DFT results

Compound  Symmetry  System  Theory  Remark  Result
second transition state in the aqueous oxidation of the Si-Si bond of SiH3-SiH3 (a cluster model of silicon) by H2O2  -  4 further explicit waters, etchant at 1 mol/L, multistep oxidation; at this point: Si-O forms, Si-Si breaks, O-O breaks and H transfer  ωB97M-V/SMD//B3LYP-D4  -  Wiberg bond order (WBO) of the silicon–silicon bond to the leaving group 0.74; partial charge on the central Si from IAO population analysis 0.34 e; IAO charge on the leaving Si 0.63 e; bond order (Wiberg) of the nascent Si–O bond 0.17
H diffusion along the coincidence interface of Ir(111) with Al-terminated α-Al2O3(0001)  -  matched at 3:1 surface cells, rotated by 30°, Al2O3 strained by -1.1% and -1.1%  DFT (PBEsol)  the same calculation in r2SCAN missed its lab check; an idealized interface; the cell's two interfaces act on each other across the thin layer  Arrhenius activation energy for diffusion along [-101], including any point-defect formation term 0.22 eV; Arrhenius activation energy for diffusion along [1-21], including any point-defect formation term 0.22 eV
bare wz-ZnO(10-10)  -  recoil ejection of Zn from the surface, kick along the outward normal to the Zn atom, which has 3 Zn-O bonds to the surface and lies 0.34 Å below the highest atom, 1.34 nm² cell at 0 K, one trajectory after a recoil of 9.847 eV  r²SCAN molecular dynamics  -  sphere-integrated magnetic moment on the Zn after 110.18 fs 0.15 μB; sphere-integrated magnetic moment on the Zn after 146.18 fs 0.09 μB
4H-SiC  P6_3mc  interstitial oxygen atom paired with silicon on the carbon site, on the quasi-cubic site of C, net spin 1 μB at charge +3 and 0 μB at charge +2  r²SCAN + one-dimensional multiphonon theory with HSE06 coupling  one charge is never the lowest (negative U); one charge would lose its carrier to a band; the repulsion is overstated; such values missed their lab check badly, and real capture can be far faster  direct multiphonon-emission cross section for valence-band hole capture at 300 K, q = +2 1.5e-23 cm²